{"compound": "C3 N1 Ti4", "space_group": "#166", "method": "r²SCAN+rVV10", "B_0 [GPa]": 275}
{"compound": "In1 Nd1 Zn1", "space_group": "#194", "system": "(10-12)-oriented surface", "method": "r2SCAN meta-GGA", "specific surface energy [J m⁻²]": 0.9}
{"compound": "Sr16Cu7MnO28", "space_group": "P1", "method": "r²SCAN+U", "volume [A^3/atom]": 14}
{"compound": "Br4 Mg1 Na2", "space_group": "#65", "system": "(201)-oriented surface", "method": "the study of adsorption in HSE06+D4 (starting from r²SCAN+rVV10's structures)", "HSE06-D4 adsorption energy of CO [eV]": -0.35}
{"compound": "La2 Rh2 Zn15", "space_group": "#12", "method": "r2SCAN meta-GGA", "volume [A^3/atom]": 16}
{"compound": "Zr3WN6", "space_group": "Cmc21", "method": "r2SCAN meta-GGA", "ρ_calc [g/cm3]": 7.20, "atomization energy per atom [eV per atom]": 6.80}
{"compound": "Ba8In6O17", "space_group": "C2/m", "method": "r2SCAN meta-GGA", "ρ_calc [g/cm3]": 6.22, "decomposition energy (negative if stable) [meV/atom]": 80, "atomization energy per atom [eV per atom]": 4.85}
{"compound": "α-SrTa2O6", "method": "r²SCAN+rVV10", "B_0 [GPa]": 143}